In-Ga-Zn oxide (amorphous, 2:3:1 metal atomic ratio), O atom (bonded to 3 Ga; 3.62 Å from the defect) at an O vacancy holding one H (charge +1; as H on metal; the missing O was bonded to 1 In, 1 Ga and 1 Zn; nearest metals In at 1.7 Å, Zn at 2.1 Å, Ga at 2.4 Å, In at 3.2 Å and In at 3.4 Å) / DFT (r2SCAN) (remark: not checked against measurements; a learned potential made the glass; includes a lasting rearrangement of the glass; without the cell's charged background, about 0.2 eV higher per unit of positive charge; with the core hole its sign may differ) / initial-state ΔBE(O 1s) vs. the O mean in the defect-free film: 0.43 eV / initial-state O 1s core-level shift (CLS) from the same atom's binding energy in the pristine structure: -0.09 eV
alpha-quartz SiO₂ [P3₂21, no. 154], copper in an interstitial position paired with zirconium at the silicon position, charge +2, spin 1/2, about C1 symmetry, nucleus: Si with 4 O at 1.59 to 1.66 Å, 2.82 Å from the atom with the most spin / r2SCAN on HSE06 geometries / spin density integrated over the atom's Voronoi cell: 0.001 electrons
La₂Si₂O₇ in non-crystalline form, one triplet O2 molecule, most favorable site in one cell, center to nearest glass atom 2.81 Å before insertion, shortest contact after insertion 2.65 Å for O–O, no thermal motion / r2SCAN+rVV10 (remark: a learned potential made the glass; the search can miss sites where the gas takes an electron or reacts) / overall charge on the molecule by Bader partitioning: -0.10 e / integrated spin density on the molecule divided by the free-molecule value: 0.96 / intramolecular bond distance: 1.230 Å / maximum atomic displacement of the glass: 0.15 Å / distortion energy of the glass matrix: 0.04 eV
SrO [Fm3̄m, no. 225], (211) cleavage, separated between two adjacent mixed Sr–O layers, originally 1.05 Å apart / PBEsol on rescaled r2SCAN geometries (remark: not checked against measurements; may depend on the slab's thickness) / ideal work of separation to form two surfaces relaxed with (1×1) periodicity: 2.87 J m-2
interstitial O near the Si(111)/SiO₂ interface, 0.4 Å into the Si from interface 2, bonded to 2 Si at charge 0 / DFT (r2SCAN) (remark: one site in one model; shallow levels aren't counted) / stable charge state throughout the Si band gap: 0.00 e
the gas-phase oxidative addition Ru(C6H6) + CH4 → RuH(C6H6)(CH3) / r2SCAN-D4//ωB97X-D3(BJ) (ωB97X-V for some structures) (remark: the same calculation in ωB97M-V missed its lab check on transition metals' reaction enthalpies) / ΔH_rxn at 298 K: -98.3 kJ mol⁻¹
Al(CH₃)₂Cl adsorbate on the IrAl(110) slab with mixed Al–Ir termination and a pre-existing adlayer of 7.8 CH₃ units per nm², slab area 1.02 × 10⁻¹⁴ cm² per cell / rev-vdW-DF2 / r(Al–C) within the adsorbate: 1.96 Å / r(Al–Cl) within the adsorbate: 2.17 Å
cubic SrTiO₃, gadolinium at the strontium position, atoms exchanged with reservoirs of the pure elements / hybrid DFT (HSE06) (remark: the guest's 4f shell is frozen; not checked against measurements) / defect formation energy with EF halfway between the VBM and CBM: -2.17 eV / equilibrium charge state for a mid-gap Fermi level: 1 e / E_form at the VBM (q = +1): -3.83 eV
B–O bond cleavage in B(OH)₂-OSi(OH)₃ (a borosilicate glass cluster model) by OH⁻ in aqueous solution, associative pathway, 6 additional explicit waters, etchant concentration 1 mol/L / ωB97M-V/SMD//B3LYP-D4 (remark: this method missed its lab check) / ΔGRC relative to isolated reactants (T = 25 °C): -29.6 kJ mol⁻¹ / free energy of the B–O bond-forming transition state TS1 relative to the isolated reactants at 25 °C: 1.4 kJ mol⁻¹ / Gibbs free energy of the first intermediate (adduct) relative to the separated reactants at 25 °C: -1.2 kJ mol⁻¹ / relative Gibbs energy of TS2 (2 H transfers, 25 °C, separated reactants = 0): 4.7 kJ mol⁻¹ / ΔG of the second intermediate vs. separated reactants (adduct, 25 °C): -39.1 kJ mol⁻¹ / free energy of the third transition state (B-O bond breaking) with respect to the isolated reactants at 25 °C: 2.1 kJ mol⁻¹
hydroxylated monoclinic-HfO₂(1̄11) carrying 2.3 terminal and 2.3 bridging OH/nm², one impact of a neutral 25 eV Ar atom, perpendicular incidence, path 0.89 Å from one O lying 1.8 Å below the top and 1.97 Å from a second O lying 1.3 Å below the top, slab temperature 0 K, depths referenced to the highest host atom, positive downward / r2SCAN molecular dynamics (remark: the total energy wasn't well conserved; one trajectory, not a mean) / net potential-energy increase ΔEp after 37.8 fs: 13.12 eV / net potential-energy increase ΔEp after 52.5 fs: 14.08 eV / net potential-energy increase ΔEp after 94.5 fs: 13.08 eV / net potential-energy increase ΔEp after 111 fs: 13.75 eV / net potential-energy increase ΔEp after 127.5 fs: 14.35 eV / net potential-energy increase ΔEp after 160.5 fs: 12.08 eV
C₂H₅ adsorbed on Ru(0001) with an Cl precoverage of 5.9 nm⁻², slab area 1.02 × 10⁻¹⁴ cm² per cell / optB88-vdW//rev-vdW-DF2 (remark: the same calculation in rev-vdW-DF2 missed its lab check on clean surfaces) / formation energy with CH₄(g) and H₂(g) as reference states: 1.04 eV / adsorption energy penalty vs. the clean surface (positive = weaker binding): 0.21 eV
clean Al(111), ordered monolayer of the alcohol C8H18O (R-OH → RO* + ½ H2, R = octyl), coverage 4.84 molecules nm⁻², 1 per surface cell / optB88-vdW on rev-vdW-DF2 geometries (remark: not checked against measurements; a thicker slab binds a little more weakly) / average reaction energy per adsorbate (uncoated surface and gas as reference, negative = favourable): -1.96 eV